[HSE06 at r2SCAN's lattice] 4H-silicon carbide, O–Ti defect pair (Oᵢ–Ti_Si), 4H polytype, charge 0, Cs symmetry, local vibrational mode: the 2nd highest of 2, in a phonon gap (remark: its lab check passed, but had no case like this; the structure may be metastable in r2SCAN): vibrational frequency in the harmonic approximation = 690 cm-1